Q: What does r2SCAN+rVV10 give for the (010) surface of Tl2PbSb [Pbcm]?
A: The WF is 3.64 eV.

Q: What does DFT-r2SCAN give for the (2 2 1) facet of L12 HfIr3?
A: The WF is 4.57 eV.

Task: estimate the DFT-r2SCAN result for the (1 1 1) facet of TiAl3-type TaPd3.
Answer: WF 4.53 eV

Experimentally, WN (phase not stated) has a work function of 5 eV.
Task: estimate the DFT-r2SCAN result for the (0001) facet of delta-tungsten mononitride [P-6m2].
Answer: WF 5.97 eV

Q: What does DFT-r2SCAN give for the (1 3 1) facet of ZrSi2-type titanium digermanide?
A: The WF is 4.47 eV.

Task: estimate the DFT-r2SCAN result for the (10-12) facet of Zr4Zn3 [P6/mmm].
Answer: WF 3.84 eV

Task: estimate the DFT-r2SCAN result for the (11-20) facet of Zr2CoAl3 [R-3m].
Answer: WF 4.22 eV

Task: estimate the DFT-r2SCAN result for the (0 2 1) facet of Fe2Co [Cmcm].
Answer: WF 3.92 eV

Task: estimate the DFT-r2SCAN result for the (1 1 4) facet of Fe3Ni4Al [I4/mmm].
Answer: WF 4.87 eV

Task: estimate the DFT-r2SCAN result for the (0 1 0) facet of YAlGe [Cmcm].
Answer: WF 4.22 eV

In the lab, ThC2 (C2/c) shows a work function of 3.5 eV (thermionic emission).
Task: estimate the r2SCAN+rVV10 result for the (1 1 0) facet of thorium dicarbide [I4/mmm].
Answer: WF 2.12 eV

Q: What does DFT-r2SCAN give for the (110) surface of ZrPdAs [Pmmn]?
A: The WF is 4.50 eV.

Task: estimate the DFT-r2SCAN result for the (116) surface of Hf2Zn [I4/mmm].
Answer: WF 3.57 eV

Q: What does DFT-r2SCAN give for the (110) surface of Ru5Ir4 [I4/mmm]?
A: The WF is 5.22 eV.

Task: estimate the DFT-r2SCAN result for the (1 0 5) facet of uranium tetraaluminide [Imma].
Answer: WF 3.84 eV

Task: estimate the DFT-r2SCAN result for the (1 2 0) facet of Hf2Ti3Ge4 [Pnma].
Answer: WF 4.01 eV